First-principles data

Task: estimate the DFT-r2SCAN result for Pd2Pt4Sb (space group #1).
Answer: mean Bader charge (Pd) 0.00 e, mean Bader charge (Pt) -0.25 e and mean Bader charge (Sb) 0.99 e

Q: What does DFT-r2SCAN give for LiZnBO3 (space group #2)?
A: The mean Bader charge (Li) is 0.90 e, the mean Bader charge (Zn) is 1.34 e, the mean Bader charge (B) is 2.42 e and the mean Bader charge (O) is -1.55 e.

Q: What does DFT-r2SCAN give for ErPdSi (space group #59)?
A: The mean Bader charge (Er) is 1.65 e, the mean Bader charge (Pd) is -1.15 e and the mean Bader charge (Si) is -0.50 e.

Task: estimate the DFT-r2SCAN result for GdZnSbO (space group #129).
Answer: mean Bader charge (Gd) 2.03 e, mean Bader charge (Zn) 0.35 e, mean Bader charge (Sb) -0.99 e and mean Bader charge (O) -1.39 e

Q: What does DFT-r2SCAN give for FrS2AtO8 (space group #12)?
A: The mean Bader charge (Fr) is 0.95 e, the mean Bader charge (S) is 4.01 e, the mean Bader charge (At) is 1.87 e and the mean Bader charge (O) is -1.36 e.

Q: What does r²SCAN+rVV10 give for RbBa2NpS5 (space group #71)?
A: The mean Bader charge (Rb) is 0.85 e, the mean Bader charge (Ba) is 1.49 e, the mean Bader charge (Np) is 2.03 e and the mean Bader charge (S) is -1.17 e.

Task: estimate the r²SCAN+U+rVV10 result for Cu3(SeO3)2Cl2 (space group #12).
Answer: mean Bader charge (Cu) 1.24 e, mean Bader charge (Se) 2.07 e, mean Bader charge (Cl) -0.62 e and mean Bader charge (O) -1.10 e

Task: estimate the r²SCAN+rVV10 result for UP2S7 (space group #70).
Answer: mean Bader charge (U) 2.15 e, mean Bader charge (P) 1.57 e and mean Bader charge (S) -0.76 e

Q: What does DFT-r2SCAN give for Ba5Pd3 (space group #12)?
A: The mean Bader charge (Ba) is 0.99 e and the mean Bader charge (Pd) is -1.65 e.

Q: What does DFT-r2SCAN give for La3Ag4Zn4 (space group #71)?
A: The mean Bader charge (La) is 1.46 e, the mean Bader charge (Ag) is -0.71 e and the mean Bader charge (Zn) is -0.39 e.

Q: What does DFT-r2SCAN give for BaAgF4 (space group #15)?
A: The mean Bader charge (Ag) is 1.20 e, the mean Bader charge (Ba) is 1.75 e and the mean Bader charge (F) is -0.74 e.

Task: estimate the DFT-r2SCAN result for LaPd4Te2 (space group #136).
Answer: mean Bader charge (La) 1.61 e, mean Bader charge (Pd) -0.25 e and mean Bader charge (Te) -0.30 e

Task: estimate the r²SCAN+rVV10 result for C7H5AlCl2O2 (space group P-1).
Answer: mean Bader charge (Al) 2.53 e, mean Bader charge (H) 0.08 e, mean Bader charge (C) 0.22 e, mean Bader charge (O) -1.41 e and mean Bader charge (Cl) -0.82 e

Q: What does r²SCAN+U give for CsHg2Np3Cl12 (space group #12)?
A: The mean Bader charge (Cs) is 0.87 e, the mean Bader charge (Hg) is 0.27 e, the mean Bader charge (Np) is 2.21 e and the mean Bader charge (Cl) is -0.67 e.

Task: estimate the r²SCAN+rVV10 result for RaCuCmSe3 (space group #63).
Answer: mean Bader charge (Ra) 1.49 e, mean Bader charge (Cu) 0.31 e, mean Bader charge (Cm) 1.74 e and mean Bader charge (Se) -1.18 e

Task: estimate the r²SCAN+rVV10 result for FeRhSe2 (space group #115).
Answer: mean Bader charge (Fe) 0.85 e, mean Bader charge (Rh) -0.08 e and mean Bader charge (Se) -0.38 e

Q: What does DFT-r2SCAN give for pyrochlore Y2Ti2O7 (space group Fd-3m)?
A: The mean Bader charge (Y) is 2.27 e, the mean Bader charge (Ti) is 2.39 e and the mean Bader charge (O) is -1.33 e.

Q: What does DFT-r2SCAN give for Zr3Fe7ZnAl (space group #160)?
A: The mean Bader charge (Zr) is 1.31 e, the mean Bader charge (Fe) is -0.56 e, the mean Bader charge (Zn) is -0.67 e and the mean Bader charge (Al) is 0.67 e.

Q: What does DFT-r2SCAN give for Ni2VGa (space group #139)?
A: The mean Bader charge (Ni) is -0.57 e, the mean Bader charge (V) is 1.08 e and the mean Bader charge (Ga) is 0.06 e.

Task: estimate the r²SCAN+U result for CsMnP4O12 (space group P21).
Answer: mean Bader charge (Cs) 0.93 e, mean Bader charge (Mn) 1.98 e, mean Bader charge (P) 3.87 e and mean Bader charge (O) -1.53 e

Task: estimate the DFT-r2SCAN result for BaNbO2N (space group P4mm).
Answer: mean Bader charge (Ba) 1.56 e, mean Bader charge (Nb) 2.57 e, mean Bader charge (O) -1.33 e and mean Bader charge (N) -1.48 e

Q: What does r²SCAN+U+rVV10 give for Rb2InTiCl6 (space group #14)?
A: The mean Bader charge (Rb) is 0.88 e, the mean Bader charge (In) is 0.83 e, the mean Bader charge (Ti) is 1.92 e and the mean Bader charge (Cl) is -0.75 e.

Q: What does DFT-r2SCAN give for CaPt5As (space group #148)?
A: The mean Bader charge (Ca) is 1.45 e, the mean Bader charge (Pt) is -0.38 e and the mean Bader charge (As) is 0.46 e.

Task: estimate the r²SCAN+U result for Na4CoO4 (space group #2).
Answer: mean Bader charge (Na) 0.86 e, mean Bader charge (Co) 1.67 e and mean Bader charge (O) -1.28 e